Calculated properties

β-phase Si3N4(0001) with mixed surface termination, 6.0 NH2 plus 6.0 NH per nm², etch step (*N)2(*NH)Si(NH2) + H2O(g) → (*N)2Si(NH2)(OH)···*NH2 (H2O adding across the Si-N back bond (to *NH)), A = 1.50 nm² per surface cell
functional: transition-state theory on RPBE//r2SCAN+rVV10
remark: r2SCAN+rVV10 missed its lab check on barriers
log10 of the rate per empty site in s⁻¹ for gas-phase reactant at 1 Torr crossing the barrier at 25 °C: -35.1
log10 of the rate per empty site in s⁻¹ for gas-phase reactant at 1 Torr crossing the barrier at 250 °C: -19.3
log10 of the rate per empty site in s⁻¹ for gas-phase reactant at 1 Torr crossing the barrier at 600 °C: -10.8

a-SiO2 with 4.1 F atoms/nm², etch step (*O)SiF3 + COF2(g) → *OCOF + SiF4(g) (COF2 breaking the last Si-O back bond; once the site has reacted with 1 HF), Si site, reactant r(Si-F) = 1.56, 1.57, 1.57 Å and r(Si-O) = 1.61 Å, rupture of the 1.61 Å bond, A_cell = 1.45 nm²
functional: transition-state theory on HSE06-D3(BJ)//r2SCAN+rVV10 with a ωB97M-V cluster correction
remark: r2SCAN+rVV10 missed its lab check on barriers; one patch of a glass that a learned potential made; one site of one small amorphous model; the surface is metastable, as it has a lower form
log10 reaction rate (s⁻¹ per free site, from gas, 1 Torr, 25 °C): -21.2
log10 reaction rate (s⁻¹ per free site, from gas, 1 Torr, 250 °C): -12.1
log10 reaction rate (s⁻¹ per free site, from gas, 1 Torr, 600 °C): -7.0
log10 of the rate constant in s⁻¹ for passage from the adsorbed state through the TS at 25 °C: -13.6
log10 of the rate constant in s⁻¹ for passage from the adsorbed state through the TS at 250 °C: -3.4